Within DD-PBE0 on HSE06 geometries, the H interstitial in bixbyite Y2O3 (charge 0, spin 1/2, about C3 symmetry, nucleus: Y with 6 O at 2.25 to 2.32 Å, 4.14 Å from the atom with the most spin, mean of 3 alike) (remark: this charge is never the stable one; the isotropic part lacks core polarization) is found to have an isotropic hyperfine constant a of yttrium-89 of -0.18 MHz and an anisotropic ⁸⁹Y hyperfine parameter b (A∥ = a + 2b) of -0.17 MHz.